Simulation summary

We ran transition-state theory with Eckart tunneling on ωB97M-V//ωB97X-D3(BJ) on the protonolysis reaction SiCl4(g) + (CH3)2NNH2(g) → SiCl3NHN(CH3)2(g) + HCl(g) (remark: this method missed its lab check on rates) and found that its common logarithm of the high-pressure limiting rate coefficient in cm³ molecule⁻¹ s⁻¹ at 100 °C is -24.5, its common logarithm of the high-pressure limiting rate coefficient in cm³ molecule⁻¹ s⁻¹ at 200 °C is -22.5, its common logarithm of the high-pressure limiting rate coefficient in cm³ molecule⁻¹ s⁻¹ at 300 °C is -21.2 and its common logarithm of the high-pressure limiting rate coefficient in cm³ molecule⁻¹ s⁻¹ at 400 °C is -20.3.
We ran transition-state theory with Eckart tunneling on CCSD(T)//ωB97X-D3(BJ) on the protonolysis reaction ReF6(g) + H2O2(g) → Re(OOH)F5(g) + HF(g) (remark: the same calculation in ωB97M-V missed its lab check on rates; strong spin-orbit coupling is left out; its basis overbinds saddles with such heavy atoms, so the barrier is probably too low) and found that its common logarithm of the high-pressure limiting rate coefficient in cm³ molecule⁻¹ s⁻¹ at 100 °C is -21.9, its common logarithm of the high-pressure limiting rate coefficient in cm³ molecule⁻¹ s⁻¹ at 200 °C is -20.3, its common logarithm of the high-pressure limiting rate coefficient in cm³ molecule⁻¹ s⁻¹ at 300 °C is -19.2 and its common logarithm of the high-pressure limiting rate coefficient in cm³ molecule⁻¹ s⁻¹ at 400 °C is -18.4.
When the gas-phase reaction between Ti(CH3)Cl3 and OH yielding Ti(CH2)Cl3 and H2O by abstraction is calculated with transition-state theory with Eckart tunneling on CCSD(T)//ωB97X-D3(BJ) (remark: not checked against measurements; its basis overbinds saddles with such heavy atoms, so the barrier is probably too low), the common logarithm of the high-pressure limiting rate coefficient in cm³ molecule⁻¹ s⁻¹ at 100 °C is -13.6, the common logarithm of the high-pressure limiting rate coefficient in cm³ molecule⁻¹ s⁻¹ at 200 °C is -13.3, the common logarithm of the high-pressure limiting rate coefficient in cm³ molecule⁻¹ s⁻¹ at 300 °C is -13.1 and the common logarithm of the high-pressure limiting rate coefficient in cm³ molecule⁻¹ s⁻¹ at 400 °C is -12.9.
We ran transition-state theory with Eckart tunneling on ωB97M-V//ωB97X-D3(BJ) on the gas-phase abstraction Cu(P(CH3)3)Cp + CH3 → Cu(P(CH2)(CH3)2)Cp + CH4 (remark: not checked against measurements) and found that its common logarithm of the high-pressure limiting rate coefficient in cm³ molecule⁻¹ s⁻¹ at 100 °C is -19.3, its common logarithm of the high-pressure limiting rate coefficient in cm³ molecule⁻¹ s⁻¹ at 200 °C is -18.2, its common logarithm of the high-pressure limiting rate coefficient in cm³ molecule⁻¹ s⁻¹ at 300 °C is -17.4 and its common logarithm of the high-pressure limiting rate coefficient in cm³ molecule⁻¹ s⁻¹ at 400 °C is -16.8.
When the gas-phase ligand exchange SnH2(CH3)2 + SiH4 → SnH3(CH3) + SiH3CH3 is calculated with transition-state theory with Eckart tunneling on PBE0-D3(BJ)//ωB97X-D3(BJ) (remark: not checked against measurements), the common logarithm of the high-pressure limiting rate coefficient in cm³ molecule⁻¹ s⁻¹ at 100 °C is -48.7, the common logarithm of the high-pressure limiting rate coefficient in cm³ molecule⁻¹ s⁻¹ at 200 °C is -41.2, the common logarithm of the high-pressure limiting rate coefficient in cm³ molecule⁻¹ s⁻¹ at 300 °C is -36.2 and the common logarithm of the high-pressure limiting rate coefficient in cm³ molecule⁻¹ s⁻¹ at 400 °C is -32.7.
When the protonolysis reaction SnCl3I(g) + HI(g) → SnCl2I2(g) + HCl(g) is calculated with transition-state theory with Eckart tunneling on r²SCAN-D4//ωB97X-D3(BJ) (remark: the same calculation in ωB97M-V missed its lab check on rates), the common logarithm of the high-pressure limiting rate coefficient in cm³ molecule⁻¹ s⁻¹ at 100 °C is -20.9, the common logarithm of the high-pressure limiting rate coefficient in cm³ molecule⁻¹ s⁻¹ at 200 °C is -19.3, the common logarithm of the high-pressure limiting rate coefficient in cm³ molecule⁻¹ s⁻¹ at 300 °C is -18.2 and the common logarithm of the high-pressure limiting rate coefficient in cm³ molecule⁻¹ s⁻¹ at 400 °C is -17.4.
When SiH2F2 + AlH3 → SiH3F + AlH2F (gas-phase ligand exchange) is calculated with transition-state theory with Eckart tunneling on PW6B95-D3(BJ)//ωB97X-D3(BJ) (remark: not checked against measurements; overstated, as the saddle lies below the reactants), the common logarithm of the high-pressure limiting rate coefficient in cm³ molecule⁻¹ s⁻¹ at 100 °C is -11.4, the common logarithm of the high-pressure limiting rate coefficient in cm³ molecule⁻¹ s⁻¹ at 200 °C is -11.8, the common logarithm of the high-pressure limiting rate coefficient in cm³ molecule⁻¹ s⁻¹ at 300 °C is -12.0 and the common logarithm of the high-pressure limiting rate coefficient in cm³ molecule⁻¹ s⁻¹ at 400 °C is -12.1.
We ran transition-state theory with Eckart tunneling on r²SCAN-D4//ωB97X-D3(BJ) on the gas-phase oxidative addition Pt(CH3)2(cod) + PH3 → PtH(CH3)2(PH2)(cod) (cod: 1,5-cyclooctadiene) (remark: the same calculation in ωB97M-V missed its lab check on rates; may be far slower at low pressure) and found that its common logarithm of the high-pressure limiting rate coefficient in cm³ molecule⁻¹ s⁻¹ at 100 °C is -26.0, its common logarithm of the high-pressure limiting rate coefficient in cm³ molecule⁻¹ s⁻¹ at 200 °C is -23.5, its common logarithm of the high-pressure limiting rate coefficient in cm³ molecule⁻¹ s⁻¹ at 300 °C is -21.9 and its common logarithm of the high-pressure limiting rate coefficient in cm³ molecule⁻¹ s⁻¹ at 400 °C is -20.7.
When the gas-phase reaction Ru(cyclo[CHCHCHCHN])(EtCp) + SiF(OSiH3)3 → Ru(cyclo[CHCHCHCHN])F + Si(OSiH3)3(cyclo[C(CH2CH3)CHCHCHCH]) (second reactant: a molecular model of a fluoride; surface modeled: silica) is calculated with transition-state theory with Eckart tunneling on r²SCAN-D4//ωB97X-D3(BJ) (remark: not checked against measurements; in ωB97M-V at 300 °C it's limited by the products' separation, so only an upper bound), the common logarithm of the high-pressure limiting rate coefficient in cm³ molecule⁻¹ s⁻¹ at 100 °C is -62.5, the common logarithm of the high-pressure limiting rate coefficient in cm³ molecule⁻¹ s⁻¹ at 200 °C is -51.1, the common logarithm of the high-pressure limiting rate coefficient in cm³ molecule⁻¹ s⁻¹ at 300 °C is -43.7 and the common logarithm of the high-pressure limiting rate coefficient in cm³ molecule⁻¹ s⁻¹ at 400 °C is -38.7.
When the gas-phase oxidative addition Rh(EtCp)(CO) + CH3OH → RhH(CH3O)(EtCp)(CO) is calculated with transition-state theory with Eckart tunneling on PW6B95-D3(BJ)//ωB97X-D3(BJ) (remark: the same calculation in ωB97M-V missed its lab check on rates; may be far slower at low pressure), the common logarithm of the high-pressure limiting rate coefficient in cm³ molecule⁻¹ s⁻¹ at 100 °C is -16.9, the common logarithm of the high-pressure limiting rate coefficient in cm³ molecule⁻¹ s⁻¹ at 200 °C is -16.6, the common logarithm of the high-pressure limiting rate coefficient in cm³ molecule⁻¹ s⁻¹ at 300 °C is -16.4 and the common logarithm of the high-pressure limiting rate coefficient in cm³ molecule⁻¹ s⁻¹ at 400 °C is -16.2.
We ran transition-state theory with Eckart tunneling on r²SCAN-D4//ωB97X-D3(BJ) on the gas-phase abstraction Ru(cymene)(tmm) + CH3 → Ru(cyclo[C(CH(CH2)(CH3))CHCHC(CH3)CHCH])(tmm) + CH4 (cymene: p-cymene, tmm: trimethylenemethane) (remark: not checked against measurements) and found that its common logarithm of the high-pressure limiting rate coefficient in cm³ molecule⁻¹ s⁻¹ at 100 °C is -18.0, its common logarithm of the high-pressure limiting rate coefficient in cm³ molecule⁻¹ s⁻¹ at 200 °C is -17.2, its common logarithm of the high-pressure limiting rate coefficient in cm³ molecule⁻¹ s⁻¹ at 300 °C is -16.5 and its common logarithm of the high-pressure limiting rate coefficient in cm³ molecule⁻¹ s⁻¹ at 400 °C is -16.1.
We ran transition-state theory with Eckart tunneling on r²SCAN-D4//ωB97X-D3(BJ) on the protonolysis reaction SiHCl2I(g) + HI(g) → SiCl2I2(g) + H2(g) (remark: the same calculation in ωB97M-V missed its lab check on rates) and found that its common logarithm of the high-pressure limiting rate coefficient in cm³ molecule⁻¹ s⁻¹ at 100 °C is -35.9, its common logarithm of the high-pressure limiting rate coefficient in cm³ molecule⁻¹ s⁻¹ at 200 °C is -31.2, its common logarithm of the high-pressure limiting rate coefficient in cm³ molecule⁻¹ s⁻¹ at 300 °C is -28.0 and its common logarithm of the high-pressure limiting rate coefficient in cm³ molecule⁻¹ s⁻¹ at 400 °C is -25.8.
When WF6 + Ga(CH3)3 → W(CH3)F5 + Ga(CH3)2F (gas-phase ligand exchange) is calculated with transition-state theory with Eckart tunneling on PW6B95-D3(BJ)//ωB97X-D3(BJ) (ωB97X-V for some structures) (remark: not checked against measurements), the common logarithm of the high-pressure limiting rate coefficient in cm³ molecule⁻¹ s⁻¹ at 100 °C is -22.0, the common logarithm of the high-pressure limiting rate coefficient in cm³ molecule⁻¹ s⁻¹ at 200 °C is -20.5, the common logarithm of the high-pressure limiting rate coefficient in cm³ molecule⁻¹ s⁻¹ at 300 °C is -19.5 and the common logarithm of the high-pressure limiting rate coefficient in cm³ molecule⁻¹ s⁻¹ at 400 °C is -18.7.
When the gas-phase abstraction MoO2(acac)2 + OH → MoO2(CH3C(O)CHC(CH2)O)(acac) + H2O (acac: acetylacetonate) is calculated with transition-state theory with Eckart tunneling on ωB97M-V//ωB97X-D3(BJ) (remark: not checked against measurements; overstated, as the saddle lies below the reactants), the common logarithm of the high-pressure limiting rate coefficient in cm³ molecule⁻¹ s⁻¹ at 100 °C is -12.8, the common logarithm of the high-pressure limiting rate coefficient in cm³ molecule⁻¹ s⁻¹ at 200 °C is -12.9, the common logarithm of the high-pressure limiting rate coefficient in cm³ molecule⁻¹ s⁻¹ at 300 °C is -13.0 and the common logarithm of the high-pressure limiting rate coefficient in cm³ molecule⁻¹ s⁻¹ at 400 °C is -13.0.